Simulation summary

Formula; Case; Method; Remark; ω_harm [cm-1]; ω_harm (D in place of H) [cm-1]
clean (2 × 1) Si(001) surface; "band of the rock of GeH2 bonded to Ge (mixed with the wag of H bonded to Ge and Si; rock of GeH2 bonded to two Ge; one mode per cell) at the reacting site after the step Ge2H6(g) → Ge2H5* + H* (at the two atoms of one dimer (bare Ge and bare Ge)), computational cell 2.4 nm² in area"; r²SCAN+rVV10; the product may have lower forms; 427; 313